Simulation summary

compound & space group & system & functional & result \\
\hline
Hf3Ga2 & P4/mbm & +3% biaxial strain in the (001) plane & r²SCAN+SOC & density of states within about 0.2 eV of the Fermi level 0.877 states/eV per atom; mean in-plane stress, positive in tension 2.171 GPa \\
In2Hf3N4 & P-3m1 & - & GGA-PBEsol & density of states within about 0.2 eV of the Fermi level 0.226 states/eV per atom \\